SevenNet-l3i5 (machine-learned potential) gives Bi3GaO6 (P21/c) a volume of 14 Å³/atom.
GAM predicts that the (10-11) surface of SrMg2F6 (P-31m) (13.6 Å film) has an electron affinity of 1.7 eV.
DFT-r2SCAN gives a substitutional As impurity at the O site (1-fold site) in tetragonal lead titanate (substituted fraction x = 1/18) a computed widest gap near the Fermi level of 0.779 eV and a computed gap between filled and empty levels of 0.000 eV.
HSEsol gives a (11-20) film of Rb3HCl2 (about 9 Å thick ({110} on the underlying cubic axes), with Cs for the outermost Rb) a computed smallest direct gap of 3.613 eV.
rev-vdW-DF2 predicts that the (001) surface of MgRh4Ge6 (I-42m) (9.0 Å film) (remark: doubtful: it includes the strain energy of another functional's geometry) has a surface energy of 1.4 J/m2.
DFT-HSE06 gives the (1 1 0) face of Nb3MoRu (Cmcm) (8.7 Å slab) a density of states within about 0.2 eV of the Fermi level of 0.492 states/eV per atom.
TM predicts that a neutral Ir vacancy defect (site 2 of 2) in Ir3Pt (I4/mmm) (32-atom simulation cell) has a density of states within about 0.4 eV of the Fermi level of 1.113 states/eV per atom.
mBEEF gives the (110) surface of ZrPdAg (I4mm) (7.4 Å film) a density of states within about 0.2 eV of the Fermi level of 0.655 states/eV per atom.
DFT-r2SCAN gives the (1 0 0) face of Mg5Sc3 (I4/mmm) (12.6 Å slab) a mean distance to the nearest neighbour of 3.053 Å, a distance between the film's outermost nuclei of 10.52 Å and a shortest distance between two atoms of 2.997 Å.
DFT-HSE06 gives a substitutional In impurity at the Sr site in tetragonal strontium hafnate (substituted fraction x = 1/8) (remark: doubtful: it includes the strain energy of another functional's geometry) a substitution energy of 5.6 eV.
MACE-MPA-0 (machine-learned potential) predicts that a neutral Ga vacancy defect (site 1 of 3) in InGa5AsSb5 (P2) (24-atom cell, chemical potentials of the pure elements) has a formation energy of 1.4 eV.
MACE-MPA-0 (machine-learned potential) gives Hf2Zr2CN (C2) an energy of mixing from Zr4CN and Hf4CN in the I-4m2 structure of 2.756 meV/atom.
DFT-PBEsol gives Ti3Pd2 (P4/mmm) a density of states within about 0.2 eV of the Fermi level of 1.126 states/eV per atom and a largest spin moment on one atom of 0.000 μB.
DFT-PBEsol gives BaZnS2 (P42/m) a mean electron effective mass of 0.37 m_e.
DFT-PBEsol gives the (010) surface of TaW2Mo4 (Cm) (6.3 Å film) a surface energy of 3.8 J/m2.
PBEsol+DMFT gives Mo substituting for Nb in WC-type NbN (P-6m2) (1 in 18) a largest lasting moment of a d shell in the paramagnet of 0.067 μB and a largest instantaneous moment of a d shell of 1.641 μB.
DFT-r2SCAN gives KRbSnI6 (Pc) a computed band gap of 1.1 eV.
MS-B86bl predicts that a substitutional Ga impurity at the Mn site in manganese ditelluride (P-3m1) (substituted fraction x = 1/9) has a density of states within about 0.4 eV of the Fermi level of 0.434 states/eV per atom, a spin polarisation near the Fermi level of 42.52 %, a net spin moment of the cell of 24.61 μB and a largest spin moment on one atom of 3.520 μB.
DFT-HSE06 predicts that a substitutional Ga impurity at the In site (site 3 of 4) in In2AlPSb2 (P3m1) (substituted fraction x = 1/16) has a computed widest gap near the Fermi level of 0.202 eV and a computed gap between filled and empty levels of 0.202 eV.
r²SCAN-L predicts that a substitutional Pt impurity at the Si site (site 1 of 2) in silica (P212121) (doped with 12.5% platinum) has a computed widest gap near the Fermi level of 3.032 eV and a computed gap between filled and empty levels of 0.556 eV. As measured, undoped SiO2 (amorphous, fused silica) has a band gap of 9.0 eV (298 K).
DFT-HSE06 gives a substitutional Al impurity at the Ga site (next to 2 As and 2 Bi) in Ga4As3Bi (C2) (substituted fraction x = 1/24) (remark: doubtful: it includes the strain energy of another functional's geometry) a substitution energy of -0.1 eV.
DFT-r2SCAN gives a substitutional Al impurity at the Ga site (9-fold site) in Y4PtGa12 (Im-3m) (substituted fraction x = 1/24) a lattice constant a of 8.574 Å, a mean distance from the doped site to its 9 nearest neighbours of 2.873 Å and a change in volume per atom of 0.067 %.
DFT-r2SCAN predicts that a substitutional Cu impurity at the Zn site (next to 4 Ta and 8 Zn) in TaZn3 (P4/mmm) (substituted fraction x = 1/24) has a density of states within about 0.4 eV of the Fermi level of 0.233 states/eV per atom.
r²SCAN+rVV10 gives a substitutional Si impurity at the Te site (3-fold site) in GeBi2Te4 (R-3m) (doped with 25% silicon) a lattice constant a of 4.178 Å, a lattice constant c of 40.59 Å, a mean distance from the doped site to its 3 nearest neighbours of 2.734 Å and a change in volume per atom of -10.21 %.
DFT-HSE06 gives La2SnPbO2 (P4mm) a computed band gap of 0.0 eV.
rev-vdW-DF2 predicts that MnPtSe2S2 (P2/m) (remark: not the ground state) has a volume of 19 Å³/atom.
WC predicts that the (11-20) face of Co3Al4 (R3m) (4.1 Å slab) has a work function of 3.9 eV.
WC gives a substitutional Pd impurity at the Sn site in fluorite-type PtSn2 (substituted fraction x = 1/16) a density of states within about 0.4 eV of the Fermi level of 0.383 states/eV per atom.
DFT-HSE06 gives the (100) surface of MgPt5Ag2 (I4/mmm) (3.9 Å film) a density of states within about 0.2 eV of the Fermi level of 0.595 states/eV per atom.
HISS gives the (100) surface of In2Ga3As2Sb3 (Imm2) (8.6 Å film) an electron affinity of 3.9 eV.
DFT-r2SCAN predicts that Pb5SSe2Te2 (Immm) (remark: doubtful) has a hole mass (harmonic mean over directions) of 0.131 m_e.
DFT (LDA) gives C14 Be2W (P63/mmc) a density of states within about 0.4 eV of the Fermi level of 0.249 states/eV per atom.